Simulation summary

When a regular O atom (as a self-trapping site) near the interface of amorphous HfO2 on amorphous SiO2 (4.6 Å into the amorphous HfO2 from interface 2, at a site bonded to 2 Hf) is calculated with HSE06 (remark: one site in one model; a metastable level; the glass itself may hold the carrier; the defect moves or rebonds away from this site; not converged with the cell's size; this method missed its lab check), the (+3/+2) charge transition level above the a-HfO2 VBM is 0.92 eV, the conduction band minimum of amorphous HfO2 minus the (+3/+2) charge transition level is 4.63 eV, the (+3/+2) charge transition level above the a-SiO2 VBM is 1.47 eV and the conduction band minimum of amorphous SiO2 minus the (+3/+2) charge transition level is 6.00 eV. When interstitial O near the interface of amorphous HfO2 on amorphous Al2O3 (1.5 Å into the amorphous Al2O3 from interface 1, bonded to 2 O at charge +2, bonded to 2 Al + 1 Hf at charge -2) is calculated with HISS (remark: one site in one model; a metastable level in HSE06; the glass itself may hold the carrier; the same calculation in HSE06 missed its lab check), the (+2/+1) charge transition level above the a-HfO2 VBM is 0.52 eV and the (+1/0) charge transition level above the a-HfO2 VBM is 0.51 eV.